DFT results

When beryllium cadmium zinc sulfide (BeCdZn2S4) (No. 38) is calculated with DFT-PBEsol, the lowest ω_opt(Γ) (< 0 if imaginary) is 47.21 cm^-1, the average ε_∞ is 5.994 and the long-wavelength index of refraction (isotropic average) is 2.448.
We ran SevenNet-l3i5 (machine-learned potential) on MnNb2Rh3 (P4/mmm) (remark: not the ground state; doubtful: it relaxed to a cell whose proportions differ from the given one's by over 8%) and found that its V/N is 15.4 Å^3/atom.